First-principles data

- SrTiPd2 [P4/mmm]: DFT-r2SCAN λ at the reflectance dip 420 nm, reflectance at the local minimum of the reflection spectrum 33 %